Computed values

We ran DFT-r2SCAN on Ta2Cr3Mn (space group R-3m) and found that its theoretical energy gap is 0.00 eV.

When CsNaMoCl6 (space group P312) (-2.4% biaxial strain in the (0001) plane) is calculated with DFT-HSE06, the theoretical energy gap is 1.51 eV.

When orthorhombic AlGaNAs (space group P222$_{1}$) is calculated with DFT (LDA), the theoretical energy gap is 0.00 eV.

When tetragonal Cd$_{2}$OSe (space group I$\bar{4}$2d) is calculated with DFT (LDA), the theoretical energy gap is 0.00 eV.

When tetragonal ZnHg$_{2}$Be$_{2}$S$_{5}$ (space group I$\bar{4}$m2) is calculated with r2SCAN+SOC, the theoretical energy gap is 1.41 eV.

We ran DFT (LDA) on TaO (space group P4/nmm) and found that its theoretical energy gap is 0.00 eV.

We ran DFT-r2SCAN on trigonal Au$_{3}$V$_{2}$Nb$_{2}$ (space group P3m1) (remark: not the ground state; doubtful) and found that its theoretical energy gap is 0.00 eV.

When alpha-strontium metasilicate (space group C2/c) (ε$_{biax}$ = -1.6% in the (100) plane) is calculated with OFR2, the theoretical energy gap is 4.75 eV.

When monoclinic GePtS$_{3}$Se (space group C2/m) is calculated with DFT-HSE06, the theoretical energy gap is 1.26 eV.

When rhombohedral Al$_{4}$CuRh (space group R$\bar{3}$m) is calculated with DFT-HSE06, the theoretical energy gap is 0.00 eV.

We ran DFT-HSE06 on orthorhombic Pb$_{3}$SnSTe$_{3}$ (space group Pmm2) (remark: doubtful) and found that its theoretical energy gap is 0.25 eV.

We ran HISS on Sn3Ge2 (space group R3m) and found that its theoretical energy gap is 0.00 eV.